Computed values

Calculations on a Ga atom (bonded to 4 O; to 5 O without the defect; 3.70 Å from the defect) at an O vacancy (charge 0; the missing O was bonded to 1 In and 2 Ga; nearest metals Ga at 1.3 Å, Ga at 1.4 Å, In at 2.6 Å, Ga at 3.3 Å and In at 3.7 Å) in a-InGaO (In:Ga = 1:5) with HSE06 on r2SCAN geometries (remark: such values missed their lab check; a learned potential made the glass; the sign means little, as η is near 1) yield a ⁷¹Ga quadrupolar coupling constant C_Q of -16.8 MHz.
Calculations on a Ga atom (with a share of the trapped electrons; neighbours O at 1.85, 1.98 and 1.98 Å; nearest metal Ga at 2.53 Å; 1.54 Å from the defect) at an O vacancy with one H 2.0 Å away (charge -1; as H on metal; the missing O was bonded to 3 Ga; the metals nearest to the vacant site are Ga at 1.2 Å, Ga at 1.5 Å, Ga at 2.9 Å, Ga at 3.3 Å and Ga at 3.5 Å) in a-GaZnO (Ga:Zn = 5:1) with LAK on r2SCAN geometries (remark: such values missed their lab check; a learned potential made the glass; metals trap two of the electrons; includes a lasting rearrangement of the glass) yield a ⁷¹Ga quadrupolar coupling constant C_Q of 28.2 MHz and an asymmetry η$_Q$ of the quadrupole coupling tensor of 0.68.
Calculations on a Ga atom (bonded to 5 O; to 4 O without the defect; 2.72 Å from the defect) at interstitial H (charge +1; as a hydroxyl; nearest metals Ga at 2.4 Å, Ga at 2.7 Å, Ga at 2.7 Å, Ga at 3.4 Å and In at 3.5 Å) in amorphous InGaZnO_x (In/Ga/Zn molar ratio 2/3/1) with LAK on r2SCAN geometries (remark: such values missed their lab check; a learned potential made the glass) yield a ⁷¹Ga quadrupolar coupling constant C_Q of 24.7 MHz.
Calculations on a Ga atom (bonded to 4 O; 2.58 Å from the defect) at interstitial H (charge +1; as a hydroxyl; nearest metals Zn at 2.3 Å, Ga at 2.6 Å, Ga at 2.6 Å, Zn at 2.6 Å and Zn at 2.7 Å) in amorphous Ga-Zn oxide (Ga:Zn = 1:1) with r2SCAN (remark: such values missed their lab check; a learned potential made the glass) yield a ⁷¹Ga quadrupolar coupling constant C_Q of -13.6 MHz and an asymmetry η$_Q$ of the quadrupole coupling tensor of 0.64.
With HSE06 on r2SCAN geometries, we obtain for a Ga atom (bonded to 4 O; 3.68 Å from the defect) at interstitial H (charge -1; as H on metal; nearest metals Ga at 1.6 Å, Zn at 2.4 Å, Ga at 2.8 Å, Zn at 2.9 Å and Ga at 3.0 Å) in amorphous In-Ga-Zn oxide (In:Ga:Zn = 1:4:1) (remark: such values missed their lab check; a learned potential made the glass; usually not the lowest form at this charge) a ⁷¹Ga quadrupolar coupling constant C_Q of 13.0 MHz.
Calculations on a Ga atom (bonded to 5 O; 3.78 Å from the defect) at interstitial H (charge -1; as a hydroxyl; nearest metals Zn at 2.3 Å, Ga at 2.5 Å, Ga at 3.1 Å, Zn at 3.4 Å and Ga at 3.4 Å) in a-GaZnO (Ga:Zn = 2:1) with LAK on r2SCAN geometries (remark: such values missed their lab check; a learned potential made the glass; metals trap two of the electrons) yield a ⁷¹Ga quadrupolar coupling constant C_Q of -10.8 MHz.
Calculations on a Ga atom (bonded to 4 O; 3.88 Å from the defect) at an O vacancy (charge 0; the missing O was bonded to 3 Ga; nearest metals Ga at 1.6 Å, Ga at 2.0 Å, Ga at 2.1 Å, In at 3.3 Å and Ga at 3.4 Å) in a-InGaO (In:Ga = 1:2) with r2SCAN (remark: such values missed their lab check; a learned potential made the glass; includes a lasting rearrangement of the glass) yield a ⁷¹Ga quadrupolar coupling constant C_Q of -17.7 MHz and an asymmetry η$_Q$ of the quadrupole coupling tensor of 0.46.
Calculations on a Ga atom (bonded to 5 O; to 4 O without the defect; 2.60 Å from the defect) at interstitial H (charge -1; as a hydroxyl; nearest metals Ga at 2.4 Å, Ga at 2.5 Å, Ga at 2.6 Å, Ga at 2.6 Å and Ga at 2.9 Å) in Ga$_2$O$_3$ (amorphous) with LAK on r2SCAN geometries (remark: such values missed their lab check; a learned potential made the glass; metals trap two of the electrons; includes a lasting rearrangement of the glass) yield a ⁷¹Ga quadrupolar coupling constant C_Q of -14.3 MHz.